Relaxed structures from a DFT study of atomic H adsorbed on Ni-terminated δ-Ni2Si(100) (axes b < a < c) precovered with 3.8 SiCl per nm²

They can include metastable forms and reference structures, such as a clean host or a free molecule. Learned potentials proposed many of the starting structures, and made any amorphous part.

A slab (Cl4HNi48Si28), relaxed in rev-vdW-DF2 with the first 32 atoms held:
81
Lattice="10.2355 0 0 -0.551 10.2207 0 0 0 22.5" pbc="T T F"
Ni 0.311 1.679 6
Ni 7.85 4.234 6
Ni 5.154 6.789 6
Ni 2.457 9.344 6
Ni 4.737 0.949 6.646
Ni 2.041 3.504 6.646
Ni 9.58 6.059 6.646
Ni 6.883 8.614 6.646
Si 9.008 0.055 6.872
Si 6.311 2.61 6.872
Si 3.615 5.165 6.872
Si 0.918 7.72 6.872
Si 2.542 1.332 7.232
Si -0.155 3.887 7.232
Si 7.384 6.443 7.232
Si 4.687 8.998 7.232
Ni 8.507 2.226 7.459
Ni 5.81 4.782 7.459
Ni 3.114 7.337 7.459
Ni 0.417 9.892 7.459
Ni 6.777 0.401 8.104
Ni 4.081 2.956 8.104
Ni 1.384 5.511 8.104
Ni 8.923 8.067 8.104
Ni 0.762 2.154 8.508
Ni 8.3 4.709 8.508
Ni 5.604 7.264 8.508
Ni 2.907 9.819 8.508
Ni 9.268 0.329 9.154
Ni 6.571 2.884 9.154
Ni 3.874 5.439 9.154
Ni 1.178 7.994 9.154
Si 9.84 6.314 9.313
Si 7.125 8.882 9.325
Si 4.982 1.224 9.358
Si 2.299 3.765 9.37
Si 8.752 2.501 9.738
Si 3.365 7.595 9.749
Si 0.677 10.15 9.743
Si 6.049 5.032 9.791
Ni 7.629 6.698 9.919
Ni 2.784 1.582 9.99
Ni 0.085 4.148 9.97
Ni 4.939 9.257 9.957
Ni 4.508 3.407 10.532
Ni 9.373 8.485 10.548
Ni 7.163 0.949 10.551
Ni 1.862 5.948 10.552
Ni 0.341 1.716 10.991
Ni 7.893 4.203 11.081
Ni 5.124 6.83 11.082
Ni 2.486 9.345 11.052
Ni 4.731 0.925 11.611
Ni 2.005 3.494 11.624
Ni 9.568 6.032 11.588
Ni 6.873 8.583 11.608
Si 8.996 0.08 11.674
Si 0.944 7.72 11.875
Si 6.254 2.562 12.236
Ni 5.79 4.757 12.245
Si 3.577 5.091 12.168
Si 7.342 6.391 12.196
Si 2.516 1.304 12.343
Si -0.145 3.827 12.316
Si 4.631 8.994 12.282
Ni 0.37 9.876 12.345
Ni 8.511 2.184 12.447
Ni 3.087 7.295 12.449
Ni 4.056 2.929 12.895
Ni 6.786 0.369 12.978
Ni 1.357 5.568 13.003
Ni 8.913 8.001 13.035
H 2.324 6.611 13.791
Si 9.774 6.236 14.036
Si 7.133 8.88 14.067
Si 8.451 1.111 14.433
Si 9.681 9.737 14.381
Cl 8.847 5.314 15.63
Cl 6.23 7.914 15.653
Cl 0.372 9.316 16.19
Cl 7.934 1.844 16.3

A slab (Cl4HNi48Si28), relaxed in rev-vdW-DF2 with the first 32 atoms held:
81
Lattice="10.2355 0 0 -0.551 10.2207 0 0 0 22.5" pbc="T T F"
Ni 0.311 1.679 6
Ni 7.85 4.234 6
Ni 5.154 6.789 6
Ni 2.457 9.344 6
Ni 4.737 0.949 6.646
Ni 2.041 3.504 6.646
Ni 9.58 6.059 6.646
Ni 6.883 8.614 6.646
Si 9.008 0.055 6.872
Si 6.311 2.61 6.872
Si 3.615 5.165 6.872
Si 0.918 7.72 6.872
Si 2.542 1.332 7.232
Si -0.155 3.887 7.232
Si 7.384 6.443 7.232
Si 4.687 8.998 7.232
Ni 8.507 2.226 7.459
Ni 5.81 4.782 7.459
Ni 3.114 7.337 7.459
Ni 0.417 9.892 7.459
Ni 6.777 0.401 8.104
Ni 4.081 2.956 8.104
Ni 1.384 5.511 8.104
Ni 8.923 8.067 8.104
Ni 0.762 2.154 8.508
Ni 8.3 4.709 8.508
Ni 5.604 7.264 8.508
Ni 2.907 9.819 8.508
Ni 9.268 0.329 9.154
Ni 6.571 2.884 9.154
Ni 3.874 5.439 9.154
Ni 1.178 7.994 9.154
Si 7.151 8.874 9.331
Si 4.977 1.217 9.355
Si 2.284 3.777 9.363
Si 9.84 6.33 9.391
Si 8.753 2.482 9.738
Si 6.058 5.06 9.739
Si 3.35 7.572 9.789
Si 0.66 10.142 9.782
Ni 4.936 9.252 9.917
Ni 2.782 1.588 9.98
Ni 0.081 4.139 9.976
Ni 7.628 6.71 9.983
Ni 4.466 3.505 10.548
Ni 1.8 5.954 10.542
Ni 7.251 0.804 10.568
Ni 9.406 8.507 10.572
Ni 0.304 1.721 11.009
Ni 7.875 4.268 10.99
Ni 2.511 9.381 10.993
Ni 5.183 6.753 11.081
Ni 4.701 0.915 11.648
Ni 2.026 3.481 11.622
Ni 9.551 6.023 11.636
Ni 6.84 8.594 11.596
Si 6.292 2.623 11.67
Si 9.041 0.035 12.025
Si 3.557 5.133 12.234
Ni 3.064 7.322 12.232
Si 4.636 8.947 12.21
Si 2.493 1.365 12.32
Si -0.17 3.843 12.334
Si 7.375 6.373 12.321
Si 0.843 7.632 12.332
Ni 0.441 9.857 12.296
Ni 8.456 2.215 12.351
Ni 5.81 4.731 12.433
Ni 1.365 5.469 12.924
Ni 8.848 8.057 12.946
Ni 6.757 0.354 13.044
Ni 4.089 2.95 12.99
H 1.699 0.475 13.5
Si 4.991 1.243 14.089
Si 7.139 8.85 14.055
Si 7.528 2.089 14.386
Si 5.76 3.697 14.434
Cl 4.101 0.275 15.682
Cl 6.251 7.958 15.693
Cl 8.463 1.679 16.193
Cl 5.257 4.46 16.292

A slab (Cl4HNi48Si28), relaxed in rev-vdW-DF2 with the first 32 atoms held:
81
Lattice="10.2355 0 0 -0.551 10.2207 0 0 0 22.5" pbc="T T F"
Ni 0.311 1.679 6
Ni 7.85 4.234 6
Ni 5.154 6.789 6
Ni 2.457 9.344 6
Ni 4.737 0.949 6.646
Ni 2.041 3.504 6.646
Ni 9.58 6.059 6.646
Ni 6.883 8.614 6.646
Si 9.008 0.055 6.872
Si 6.311 2.61 6.872
Si 3.615 5.165 6.872
Si 0.918 7.72 6.872
Si 2.542 1.332 7.232
Si -0.155 3.887 7.232
Si 7.384 6.443 7.232
Si 4.687 8.998 7.232
Ni 8.507 2.226 7.459
Ni 5.81 4.782 7.459
Ni 3.114 7.337 7.459
Ni 0.417 9.892 7.459
Ni 6.777 0.401 8.104
Ni 4.081 2.956 8.104
Ni 1.384 5.511 8.104
Ni 8.923 8.067 8.104
Ni 0.762 2.154 8.508
Ni 8.3 4.709 8.508
Ni 5.604 7.264 8.508
Ni 2.907 9.819 8.508
Ni 9.268 0.329 9.154
Ni 6.571 2.884 9.154
Ni 3.874 5.439 9.154
Ni 1.178 7.994 9.154
Si 4.986 1.212 9.329
Si 2.283 3.778 9.341
Si 7.145 8.874 9.33
Si 9.833 6.326 9.372
Si 8.766 2.486 9.737
Si 6.056 5.06 9.742
Si 3.36 7.591 9.767
Si 0.664 10.147 9.783
Ni 4.934 9.256 9.931
Ni 2.791 1.589 9.953
Ni 0.089 4.144 9.97
Ni 7.617 6.703 9.99
Ni 4.475 3.475 10.53
Ni 1.822 5.999 10.534
Ni 9.359 8.505 10.525
Ni 7.275 0.808 10.572
Ni 7.883 4.269 10.987
Ni 0.317 1.724 11.05
Ni 5.126 6.754 11.091
Ni 2.493 9.324 11.068
Ni 4.718 0.916 11.608
Ni 2.03 3.512 11.594
Ni 9.571 6.026 11.624
Ni 6.828 8.584 11.597
Si 6.305 2.619 11.672
Si 9.029 0.041 12.035
Si 3.575 5.125 12.138
Si 0.852 7.656 12.189
Si 4.631 8.935 12.229
Si 2.487 1.355 12.268
Si -0.158 3.874 12.327
Si 7.383 6.366 12.322
Ni 0.425 9.864 12.255
Ni 8.464 2.231 12.38
Ni 5.813 4.727 12.417
Ni 3.066 7.304 12.438
Ni 8.866 8.065 12.909
Ni 6.745 0.359 13.039
Ni 4.073 2.942 12.964
Ni 1.416 5.522 12.979
H 2.444 6.568 13.761
Si 7.165 8.859 14.038
Si 4.963 1.236 14.069
Si 7.498 2.09 14.4
Si 5.728 3.699 14.419
Cl 4.07 0.274 15.661
Cl 6.295 7.966 15.685
Cl 8.4 1.672 16.221
Cl 5.202 4.477 16.264

A slab (Cl4HNi48Si28), relaxed in rev-vdW-DF2 with the first 32 atoms held:
81
Lattice="10.2355 0 0 -0.551 10.2207 0 0 0 22.5" pbc="T T F"
Ni 0.311 1.679 6
Ni 7.85 4.234 6
Ni 5.154 6.789 6
Ni 2.457 9.344 6
Ni 4.737 0.949 6.646
Ni 2.041 3.504 6.646
Ni 9.58 6.059 6.646
Ni 6.883 8.614 6.646
Si 9.008 0.055 6.872
Si 6.311 2.61 6.872
Si 3.615 5.165 6.872
Si 0.918 7.72 6.872
Si 2.542 1.332 7.232
Si -0.155 3.887 7.232
Si 7.384 6.443 7.232
Si 4.687 8.998 7.232
Ni 8.507 2.226 7.459
Ni 5.81 4.782 7.459
Ni 3.114 7.337 7.459
Ni 0.417 9.892 7.459
Ni 6.777 0.401 8.104
Ni 4.081 2.956 8.104
Ni 1.384 5.511 8.104
Ni 8.923 8.067 8.104
Ni 0.762 2.154 8.508
Ni 8.3 4.709 8.508
Ni 5.604 7.264 8.508
Ni 2.907 9.819 8.508
Ni 9.268 0.329 9.154
Ni 6.571 2.884 9.154
Ni 3.874 5.439 9.154
Ni 1.178 7.994 9.154
Si 4.989 1.214 9.328
Si 2.287 3.787 9.335
Si 7.153 8.876 9.335
Si 9.839 6.333 9.365
Si 8.759 2.496 9.702
Si 6.065 5.048 9.702
Si 3.37 7.574 9.788
Si 0.64 10.16 9.788
Ni 2.784 1.601 9.936
Ni 4.943 9.254 9.936
Ni 0.071 4.138 9.973
Ni 7.622 6.682 9.973
Ni 1.804 5.97 10.529
Ni 9.358 8.511 10.529
Ni 7.339 0.84 10.593
Ni 4.488 3.54 10.592
Ni 2.473 9.362 11.033
Ni 0.165 1.696 11.128
Ni 7.801 4.182 11.062
Ni 5.179 6.645 11.128
Ni 4.665 0.872 11.571
Ni 2.025 3.491 11.576
Ni 9.497 5.972 11.607
Ni 6.871 8.599 11.576
Si 6.242 2.537 11.718
Si 0.894 7.695 12.051
Si 2.431 1.327 12.231
Ni 3.083 7.293 12.249
Si 4.688 8.888 12.231
Ni 0.375 9.859 12.249
Si -0.143 3.78 12.274
Si 3.539 5.093 12.277
Si 7.276 6.449 12.274
Si 8.389 10.196 12.279
Ni 8.407 2.252 12.695
Ni 5.841 4.684 12.693
Ni 1.274 5.508 12.891
Ni 8.925 7.956 12.891
Ni 6.687 0.337 12.969
Ni 4.021 2.863 12.967
H -0.314 6.422 13.185
Si 7.656 4.03 13.851
Si 4.863 1.082 14.041
Si 7.213 1.735 14.64
Si 5.388 3.463 14.638
Cl 8.623 5.053 15.389
Cl 3.898 0.064 15.567
Cl 7.99 1.277 16.489
Cl 4.889 4.215 16.488

A slab (Cl4HNi48Si28), relaxed in rev-vdW-DF2 with the first 32 atoms held:
81
Lattice="10.2355 0 0 -0.551 10.2207 0 0 0 22.5" pbc="T T F"
Ni 0.311 1.679 6
Ni 7.85 4.234 6
Ni 5.154 6.789 6
Ni 2.457 9.344 6
Ni 4.737 0.949 6.646
Ni 2.041 3.504 6.646
Ni 9.58 6.059 6.646
Ni 6.883 8.614 6.646
Si 9.008 0.055 6.872
Si 6.311 2.61 6.872
Si 3.615 5.165 6.872
Si 0.918 7.72 6.872
Si 2.542 1.332 7.232
Si -0.155 3.887 7.232
Si 7.384 6.443 7.232
Si 4.687 8.998 7.232
Ni 8.507 2.226 7.459
Ni 5.81 4.782 7.459
Ni 3.114 7.337 7.459
Ni 0.417 9.892 7.459
Ni 6.777 0.401 8.104
Ni 4.081 2.956 8.104
Ni 1.384 5.511 8.104
Ni 8.923 8.067 8.104
Ni 0.762 2.154 8.508
Ni 8.3 4.709 8.508
Ni 5.604 7.264 8.508
Ni 2.907 9.819 8.508
Ni 9.268 0.329 9.154
Ni 6.571 2.884 9.154
Ni 3.874 5.439 9.154
Ni 1.178 7.994 9.154
Si 4.997 1.206 9.348
Si 2.289 3.763 9.351
Si 9.823 6.342 9.352
Si 7.145 8.883 9.392
Si 6.07 5.041 9.74
Si 3.359 7.599 9.738
Si 8.74 2.474 9.783
Si 0.654 10.139 9.792
Ni 0.09 4.151 9.941
Ni 2.787 1.582 9.954
Ni 7.63 6.701 9.98
Ni 4.924 9.251 9.979
Ni 7.205 0.826 10.531
Ni 1.766 6.041 10.543
Ni 4.579 3.361 10.573
Ni 9.358 8.555 10.576
Ni 0.36 1.742 10.986
Ni 5.184 6.819 10.991
Ni 2.49 9.302 11.026
Ni 7.85 4.267 11.054
Ni 4.673 0.912 11.631
Ni 2.019 3.467 11.645
Ni 9.573 6.041 11.598
Ni 6.852 8.582 11.639
Si 3.6 5.179 11.669
Si 6.347 2.589 12.04
Ni 8.536 2.166 12.234
Si 0.854 7.694 12.219
Si 2.499 1.296 12.267
Si -0.207 3.896 12.265
Si 7.364 6.402 12.336
Si 4.675 8.935 12.319
Ni 0.383 9.892 12.286
Si 8.391 10.169 12.343
Ni 5.753 4.771 12.37
Ni 3.105 7.295 12.409
Ni 6.724 0.408 12.924
Ni 8.901 8.002 12.945
Ni 1.376 5.503 12.977
Ni 4.058 2.917 13.059
H 1.711 0.449 13.49
Si 5.03 1.199 14.06
Si 2.279 3.805 14.086
Si 4.813 4.663 14.399
Si 3.038 6.267 14.414
Cl 4.154 0.302 15.703
Cl 1.376 2.848 15.678
Cl 5.722 4.274 16.223
Cl 2.527 7.054 16.259

A slab (Cl4Ni48Si28), relaxed in rev-vdW-DF2 with the first 32 atoms held:
80
Lattice="10.2355 0 0 -0.551 10.2207 0 0 0 22.5" pbc="T T F"
Ni 0.311 1.679 6
Ni 7.85 4.234 6
Ni 5.154 6.789 6
Ni 2.457 9.344 6
Ni 4.737 0.949 6.646
Ni 2.041 3.504 6.646
Ni 9.58 6.059 6.646
Ni 6.883 8.614 6.646
Si 9.008 0.055 6.872
Si 6.311 2.61 6.872
Si 3.615 5.165 6.872
Si 0.918 7.72 6.872
Si 2.542 1.332 7.232
Si -0.155 3.887 7.232
Si 7.384 6.443 7.232
Si 4.687 8.998 7.232
Ni 8.507 2.226 7.459
Ni 5.81 4.782 7.459
Ni 3.114 7.337 7.459
Ni 0.417 9.892 7.459
Ni 6.777 0.401 8.104
Ni 4.081 2.956 8.104
Ni 1.384 5.511 8.104
Ni 8.923 8.067 8.104
Ni 0.762 2.154 8.508
Ni 8.3 4.709 8.508
Ni 5.604 7.264 8.508
Ni 2.907 9.819 8.508
Ni 9.268 0.329 9.154
Ni 6.571 2.884 9.154
Ni 3.874 5.439 9.154
Ni 1.178 7.994 9.154
Si 4.978 1.229 9.347
Si 9.846 6.316 9.324
Si 7.129 8.879 9.322
Si 2.298 3.769 9.38
Si 8.747 2.498 9.74
Si 0.672 10.145 9.742
Si 6.043 5.025 9.791
Si 3.354 7.582 9.786
Ni 7.63 6.698 9.914
Ni 4.934 9.258 9.938
Ni 2.778 1.58 9.982
Ni 0.078 4.142 9.98
Ni 7.158 0.942 10.548
Ni 4.489 3.417 10.543
Ni 1.831 5.931 10.534
Ni 9.412 8.468 10.57
Ni 0.334 1.706 10.99
Ni 5.202 6.84 11.043
Ni 7.872 4.194 11.084
Ni 2.457 9.369 11.055
Ni 4.728 0.927 11.591
Ni 2.006 3.466 11.626
Ni 9.536 6.035 11.584
Ni 6.878 8.596 11.598
Si 8.996 0.071 11.669
Si 0.949 7.695 12.03
Si 6.25 2.572 12.221
Ni 5.76 4.769 12.249
Si 7.34 6.391 12.201
Si 2.515 1.287 12.335
Si -0.169 3.814 12.316
Si 3.537 5.063 12.321
Ni 3.136 7.28 12.26
Si 4.638 9.007 12.255
Ni 8.499 2.17 12.439
Ni 0.358 9.874 12.373
Ni 4.059 2.899 12.913
Ni 1.315 5.506 12.922
Ni 6.765 0.374 12.978
Ni 8.886 8.005 13.045
Si 9.854 6.292 14.055
Si 7.112 8.89 14.076
Si 8.428 1.127 14.434
Si 9.651 9.742 14.4
Cl 8.963 5.388 15.686
Cl 6.209 7.921 15.66
Cl 0.322 9.329 16.22
Cl 7.903 1.882 16.289
